Calculations on CsCl-type CuPd (1:1 superlattice) with DFT-LDA (remark: doubtful) yield a density of states within about 0.4 eV of the Fermi level of 0.633 states/eV per atom.
With GGA-PBE, we obtain for Li$_{4}$GaBSb$_{2}$ [R$\bar{3}$m] (1:1 superlattice) a density of states within about 0.4 eV of the Fermi level of 0.192 states/eV per atom, a shear modulus (Hill average) of 22.75 GPa, a Young's modulus (Hill average) of 56.34 GPa, a Poisson's ratio (Hill average) of 0.238, a longitudinal speed of sound in a polycrystal of 3.960 km/s and a transverse speed of sound in a polycrystal of 2.321 km/s.
With optB88-vdW, we obtain for TiPtSiGe [Pm] (1:1 superlattice) a density of states within about 0.4 eV of the Fermi level of 0.461 states/eV per atom.
With r2SCAN+rVV10, we obtain for Ru$_{2}$Co$_{3}$Ni$_{3}$ [P$\bar{4}$m2] a density of states within about 0.4 eV of the Fermi level of 0.793 states/eV per atom, a spin polarisation near the Fermi level of -29.64 % and a largest spin moment on one atom of 1.991 μB.
Calculations on TaNbSeSTe$_{2}$ [P3m1] (1:1 superlattice) with rev-vdW-DF2 (remark: doubtful: the average over energy may be far from the value at the Fermi level itself, and can even change the other way) yield a density of states within about 0.4 eV of the Fermi level of 0.755 states/eV per atom.
Calculations on α-Zr [P63/mmc] with GGA-PBE yield a density of states within about 0.4 eV of the Fermi level of 1.125 states/eV per atom, a Drude plasma energy (mean over directions) of 3.941 eV, a Drude plasma energy (in the basal plane) of 3.775 eV, a Drude plasma energy (along c) of 4.254 eV, a resistivity times mean free path, ρλ (mean over directions) of 13.70 10⁻¹⁶ Ω m² and a resistivity times mean free path, ρλ (in the basal plane) of 16.29 10⁻¹⁶ Ω m².
With rSCAN, we obtain for ZrNbTi$_{2}$Ge$_{4}$ [Pmmm] (1:1 superlattice) a density of states within about 0.4 eV of the Fermi level of 0.489 states/eV per atom.
With AM05, we obtain for LaPtGe [I4$_{1}$md] a density of states within about 0.4 eV of the Fermi level of 0.660 states/eV per atom.
Calculations on gold with rSCAN yield a density of states within about 0.4 eV of the Fermi level of 0.269 states/eV per atom, a Drude plasma energy (mean over directions) of 9.126 eV and a resistivity times mean free path, ρλ (mean over directions) of 8.547 10⁻¹⁶ Ω m². Experiment gives it a plasma energy of 9 eV.
With GGA-PBE, we obtain for BaSrPt2As2 [P-6m2] (4 + 4 superlattice) (remark: doubtful: differences from other cells or methods may come from unequal k-meshes, smearings or other settings) a density of states within about 0.4 eV of the Fermi level of 0.560 states/eV per atom.
With DFT-LDA, we obtain for Pt$_{2}$NiPdGe$_{4}$ [Pm] (2:2 superlattice) (remark: doubtful: differences from other cells or methods may come from unequal k-meshes, smearings or other settings) a density of states within about 0.4 eV of the Fermi level of 0.291 states/eV per atom.
Calculations on W$_{2}$TiRuIr$_{4}$ [Pmm2] (2:2 superlattice) with GGA-PBEsol yield a density of states within about 0.4 eV of the Fermi level of 0.750 states/eV per atom.
With GGA-PBEsol, we obtain for La2CF [R-3m] a density of states within about 0.4 eV of the Fermi level of 0.344 states/eV per atom.
Calculations on In$_{3}$NPAs [P3m1] with GGA-PBE yield a density of states within about 0.4 eV of the Fermi level of 0.122 states/eV per atom.
Calculations on AgCu$_{2}$Sn [Pmm2] with DFT-LDA yield a density of states within about 0.4 eV of the Fermi level of 0.268 states/eV per atom.
Calculations on ZrTaCN [R3m] with GGA-PBEsol yield a density of states within about 0.4 eV of the Fermi level of 0.299 states/eV per atom.